First-principles data

* diamond (carbon), Mg–N defect pair (Mg_C–N_C), charge +1, spin 1, about C3v symmetry, nucleus: C with 3 C at 1.48 to 1.49 Å and 1 Mg at 1.87 Å, with the most spin, mean of 3 alike: r²SCAN on HSE06 geometries (remark: in a test radical the isotropic part was over 25% off the all-electron value) isotropic ¹³C hyperfine coupling constant 36.6 MHz, ¹³C anisotropic hyperfine parameter b (A∥ = a + 2b) 24.6 MHz
* 4H-silicon carbide, S substituting for C paired with vanadium substituting for Si, 4H polytype, charge 0, spin 3/2, on the quasi-cubic site of C and the quasi-cubic site of Si, about Cs symmetry, nucleus: C with 3 Si at 1.81 to 1.83 Å and 1 V at 2.02 Å, 2.02 Å from the atom with the most spin: DD-PBE0 on HSE06 geometries isotropic ¹³C hyperfine coupling constant -7.39 MHz, ¹³C anisotropic hyperfine parameter b (A∥ = a + 2b) -0.98 MHz, atomic spin population (Voronoi partitioning) 0.026 electrons